Formula; Space group; Method; Result
Th4Mn6Ge4C3; C2/m; r2SCAN; "density 8.86 g/cm³; energy above competing phases 13 meV/atom; cohesive energy 5.33 eV/atom; states at Fermi level 0.28 per eV per atom"
SrNi2P2; I4/mmm; r2SCAN+rVV10; "density 5.36 g/cm³; energy above competing phases 3 meV/atom; cohesive energy 4.65 eV/atom; states at Fermi level 0.58 per eV per atom"
SrCa2TeO6; P-1; r2SCAN; "density 4.40 g/cm³; cohesive energy 5.10 eV/atom"
AlB3O6; C2221; PBE; "density 1.89 g/cm³; cohesive energy 6.60 eV/atom"
Cs2AgFeBr6; Fm-3m; HSE06; density 4.64 g/cm³
V4FeGe3; I4/mcm; r2SCAN; "density 7.16 g/cm³; energy above competing phases -1 meV/atom; cohesive energy 4.72 eV/atom; states at Fermi level 0.38 per eV per atom"
Ta2TcN2; I4/mmm; r2SCAN; "density 14.20 g/cm³; cohesive energy 7.44 eV/atom; states at Fermi level 0.106 per eV per atom"
Ba3FeTe2I4; P42/m; r2SCAN+rVV10; "density 5.45 g/cm³; energy above competing phases 88 meV/atom; cohesive energy 3.85 eV/atom"